r2SCAN run on a-InGaZnO₄ at a low density of 5.24 g/cm³, O atom (bonded to 1 In, 1 Ga and 1 Zn; 3.88 Å from the defect) at interstitial H (charge -1; as a hydroxyl; nearest metals In at 2.6 Å, Zn at 2.6 Å, Ga at 3.0 Å, Ga at 3.0 Å and Ga at 3.1 Å) (remark: such values missed their lab check; a learned potential made the glass; metals trap two of the electrons, and in HSE06 such forms are almost never as stable as charge +1) finished: ¹⁷O NMR quadrupolar coupling parameter C_Q = -3.88 MHz, η (EFG) = 0.66
r2SCAN run on amorphous In-Ga-Zn-O (In:Ga:Zn = 5:1:6), O atom (bonded to 2 In and 1 Zn; 2.61 Å from the defect) at an O vacancy holding two H (charge 0; as two H on metals; the missing O was bonded to 3 In; nearest metals In at 2.0 Å, In at 2.4 Å, In at 2.5 Å, In at 2.6 Å and In at 3.1 Å) (remark: such values missed their lab check; a learned potential made the glass; includes a lasting rearrangement of the glass) finished: ¹⁷O NMR quadrupolar coupling parameter C_Q = 5.06 MHz, η (EFG) = 0.72